DFT results

When Ni(CH2CHCH2)(a) → Ni(CH2CHCH)(a) + H(a) on the Al-terminated (10-11) face of Ni2Al3 is calculated with RPBE//rev-vdW-DF2 (remark: this method puts whole depositions too far uphill), the reaction energy for separately adsorbed reactants and products is 0.15 eV.
When the reaction AlH(CH3)2* → Al(CH3)2* + H* on Al/Ni-terminated NiAl(110) precovered with 7.5 CH3 per nm² (0.94 nm² cell) is calculated with rev-vdW-DF2 (remark: this method puts whole depositions too far uphill; the layer rearranges into a lower form than its reference; an adsorbed state may be short-lived; the layer rearranges into a higher form than its reference, and a lower one may exist; the layer has a lower arrangement that the search missed), the reaction energy for separately adsorbed reactants and products is -0.04 eV.
When the reaction Al(CH3CH(CH2)CH3)(iPr-amd)* → Al(iPr-amd)* + CH3CH(CH2)CH3* on Al/Cu-terminated θ-CuAl2(101) (iPr-amd: N,N'-diisopropylacetamidinate) is calculated with RPBE//rev-vdW-DF2 (remark: this method puts whole depositions too far uphill), the reaction energy for separately adsorbed reactants and products is -0.31 eV.
When the reaction HfCp2Cl2* + H* → HfCpCl2* + CpH* on Si-terminated HfSi(210) (axes b < c < a) is calculated with optB88-vdW//rev-vdW-DF2 (remark: this method puts whole depositions too far uphill), the reaction energy for separately adsorbed reactants and products is -0.07 eV.
We ran optB88-vdW//rev-vdW-DF2 on the reaction CCCHCHO* + O* → CCCHCO* + OH* on Rh(100) (remark: not checked against measurements) and found that its reaction energy for separately adsorbed reactants and products is -0.01 eV.
When the etch step (*Ge)SiBr3 + H(g) → *Ge• + SiHBr3(g) (H• breaking the last Si-Ge back bond, from the Si side) on Ge(111) terminated with one H per outermost Ge atom (cell area 1.25 nm²) is calculated with RPBE//r2SCAN+rVV10 (remark: not checked against measurements), the ΔE_rxn (separated reactants → separated products) is -1.81 eV, the reaction energy with products still adsorbed, relative to the separated reactants is -1.57 eV and the energy to desorb the gaseous product is -0.24 eV.
We ran PBE0-D3(BJ) on r2SCAN+rVV10 geometries on the reaction C=C + HBr → C(Br)-CH of one molecule with one C=C bond in hydrogenated amorphous carbon (a-C:H) with 36% H (modelled as C96H54) (at one 1.34 Å bond picked for a low transition state, with the attacked C bonded to 3 C, and the double bond's other C to 1 H and 2 C at angles of 119° and 126° to the bond) (remark: the same calculation in r2SCAN+rVV10 missed its lab check on reaction energies; the glass is a bond-switching model) and found that its reaction energy ΔE referenced to the isolated molecule and the bare glass, negative if favorable is -0.61 eV.
We ran r2SCAN+rVV10//rev-vdW-DF2 on the elementary step SiHF* + * → SiF* + H* on Ir(100) (remark: not checked against measurements) and found that its reaction energy for separately adsorbed reactants and products is -1.87 eV.
We ran RPBE//r2SCAN+rVV10 on the etch step (*N)2SiF2 + HF(g) + HF(g) → (*N)SiF3 + *NH + HF(g) (HF breaking the Si-N back bond, with a second HF as the proton's relay; once the site has reacted with 1 HF) on a-Si3N4 with 4.3 NH2/nm² and 4.3 NH/nm² (site: Si, initial bonds: F 1.59 Å, F 1.61 Å, N 1.73 Å, N 1.75 Å, bond broken: 1.73 Å, cell area: 1.16 nm²) (remark: not checked against measurements; its edge-sharing tetrahedra may be unusually reactive; one patch of a glass that a learned potential made; one site of one small amorphous model; the surface is metastable, as it has a lower form) and found that its ΔE (separated reactants → separated products) is 0.42 eV and its relative energy of the adsorbed product state (separated reactants = 0) is -0.04 eV.
We ran rev-vdW-DF2 on the dissociation of adsorbed SiH3I into adsorbed SiH3 and I on the Co/Si-terminated CoSi2(110) surface (remark: not checked against measurements) and found that its reaction energy for separately adsorbed reactants and products is -0.43 eV.
When breakdown of CH3NH already adsorbed on Al/Ru-terminated RuAl(110) into CH3* and NH* is calculated with r2SCAN+rVV10//rev-vdW-DF2 (remark: not checked against measurements; the slab's lower magnetic state isn't used), the reaction energy for separately adsorbed reactants and products is -0.74 eV.
We ran optB88-vdW//rev-vdW-DF2 on the reaction CH3* → CH2* + H* on Si-terminated NiSi2(111) precovered with 5.2 CH3 per nm² (A = 1.15 nm²) (remark: not checked against measurements) and found that its reaction energy for separately adsorbed reactants and products is 0.86 eV.